Simulation summary

* ordered CuAlTe1.5Se0.5 (C2): r2SCAN+rVV10 magnetic moment 0.00 μB per atom
* Zn3MnS4 (P3m1): PBEsol+DMFT at 600 K magnetic ions' share of the states at the poorer edge of that gap 0.00 %
* InAl2P3 (Imm2): r2SCAN electronic permittivity by r2SCAN 7.99
* Li2SiO3 (Cmc21): derived from diffusion Monte Carlo on cohesion (with LDA's fixed nodes) and from the RPA on formation and cohesion (on r2SCAN's orbitals) shortfall of the RPA's cohesive energy 0.28 eV per atom
* potassium manganese tin oxide (K2MnSn3O8) (R3m): HSE06 Young's modulus in HSE06 67 GPa, shear modulus 25 GPa, bulk modulus 70 GPa, longitudinal sound speed 4.789 km/s
* molybdenum nitride (Mo4N3) (P6_3/mmc), (20-21) facet: r2SCAN work function 4.83 eV
* niobium iron beryllium boride (Nb3Fe3Be2B) (P-62m): r2SCAN volume 11.8 Å³ per atom
* strontium lead tin telluride (SrPb2SnTe4) (R-3m): r2SCAN density 6.69 g/cm³, energy above competing phases 21 meV/atom, cohesive energy 3.28 eV/atom
* strontium nickel fluoride (SrNiF4) (Cmc2_1): r2SCAN+U density 4.59 g/cm³, energy above competing phases 14 meV/atom
* ordered Ba0.5Sr0.5CuO2 (P4/mmm): r2SCAN magnetic moment 0.00 μB per atom
* manganese silicide (Mn2Si) (I4/mmm): OFR2 formation energy -0.30 eV per atom
* antifluorite potassium hexachlorostannate(IV): r2SCAN+rVV10 calculated band gap 2.86 eV
* AlZnSbTe (Pmn2_1): r2SCAN bulk modulus 52 GPa
* magnesium indium aluminum telluride (MgInAlTe4) (I-4): HSE06 with spin-orbit coupling valley splitting of the valence edge in HSE06 0.000 meV, excess of the least direct gap over the band gap with spin-orbit coupling in HSE06 0.18 eV
* Zr-Cr-Ga compound Zr3Cr2Ga6 (Pmmn), double counting: fixed, bands: pbesol, kelvin: 600: PBEsol+DMFT at 600 K with a fixed double counting magnetic ions' share of the states at the poorer edge of the gap by DMFT, taken as 0 if there is no gap or a wide band sets it 0.00 %
* Na2H(BH4) (Cm): the RPA on a reaction (on r2SCAN's orbitals) energy to give off H2 by the RPA 0.61 eV per molecule
* MnCo3Ge2 (P-3m1): r2SCAN magnetic moment 1.03 μB per atom
* Tl4SiS4 (Cc): r2SCAN volume 28.4 Å³ per atom
* VLuO3 perovskite: HSE06 volume 10.9 Å³ per atom
* K2GeOS2 (P-1): r2SCAN volume 25.7 Å³ per atom
* AgSb2Te4 (R-3m): r2SCAN+rVV10 density 6.84 g/cm³, energy above competing phases -1 meV/atom, cohesive energy 2.80 eV/atom, states at Fermi level 0.41 per eV per atom
* V2CuBaNa2O8 (C2/c): r2SCAN bulk modulus 73 GPa
* struvite-type TlMgPO4·6H2O: HSE06 calculated band gap 6.11 eV
* CdCu2SiTe2S2 (Fmm2): r2SCAN+rVV10 volume 23.0 Å³ per atom
* ordered CdSe0.8S0.2 (P3m1): r2SCAN+rVV10 bulk modulus 55 GPa
* Ac-Pt-Hg compound AcPt4Hg (F-43m), (311) facet: r2SCAN surface energy 1.39 J/m²
* Ca-Pt-Ga compound CaPt6Ga4 (P-6m2), (20-21) facet: r2SCAN surface energy 1.28 J/m²
* barium magnesium iron oxide (BaMgFe4O7) (Cc): r2SCAN+U bulk modulus 106 GPa
* VTcOF5·4H2O (P2_1): r2SCAN+U+rVV10 (remark: the magnetic order is undecided) largest atomic moment 1.39 μB, magnetisation 0.07 T, lead of parallel spins over the best other order -36 meV per magnetic atom
* SrBaSiS4 (P2_1/m): HSE06 calculated least direct gap 4.03 eV
* calcium silver oxide (CaAg2O4) (I4_1/a): r2SCAN density 5.99 g/cm³, energy above competing phases -61 meV/atom, cohesive energy 3.85 eV/atom
* Sr-Sn compound Sr2Sn (Pnma), light: 638, lifetime: 1, gap: HSE06, bands: semilocal, shift: -0.09: AMSET (on r2SCAN's bands) (remark: with an input set by hand) mobility of electrons in the cell 143.9 cm²/(V s), mobility of holes in the cell 41.9 cm²/(V s)